Calculated properties

Formula	Space group	Case	Theory	Remark	Result
monoclinic hafnium(IV) oxide	P2_1/c, monoclinic	substitutional vanadium on the Hf site, net spin 2 μB at charge -1 and 3 μB at charge -2	HSE06	such barriers missed their lab check, and real ones can be far lower	classical activation energy for electron capture at charge -1, from the CC diagram 0.00 eV; non-radiative electron-capture barrier by Marcus theory, starting from charge state -1 0.00 eV
β-trisilicon tetranitride	-	substitutional Ge on the N site (Ge_N), on the N site with 3 Si neighbours at a mean 1.73 Å, net spin 0 μB at charge +1 and 1 μB at charge 0	HISS	one charge is never the lowest (negative U); such barriers missed their lab check, and real ones can be far lower	classical activation energy for electron capture at charge +1, from the CC diagram 0.36 eV; non-radiative electron-capture barrier by Marcus theory, starting from charge state +1 0.35 eV